Formula & Case & Functional & Remark & Excess energy per atom relative to the bulk metal [eV] & Energy released per atom on forming the adsorbed cluster from free gas-phase atoms (positive if exothermic) [eV] \\
\hline
Ru2 cluster adsorbed on monolayer MoTe$_{2}$ & lowest-energy structure found, unreacted with the surface & rev-vdW-DF2 & the same calculation in r2SCAN+rVV10 missed its lab check; rests on an intact structure that is metastable against reacting with the surface; a cluster changed between flat and heaped in this method; the flat form isn't level & 3.86 & 3.30 \\